Calculations on MgZn4Se5 in I-4 with DFT (LDA) (remark: without LO-TO splitting) yield a top optical phonon of 299 cm⁻¹.

With N12, we obtain for monoclinic LaYAg₂Te₄ in P2₁, monoclinic a volume of 29.9 Å³ per atom.

With r2SCAN+SOC, we obtain for cubic TaCu₃ in Pm-3m, cubic (on the lattice of VCu3) a density of states within about 0.2 eV of the Fermi level of 1.278 states/eV per atom.

Calculations on NaHS in P21/m (on the lattice of NaHSe) with CAM-B3LYP yield a calculated band gap of 6.80 eV.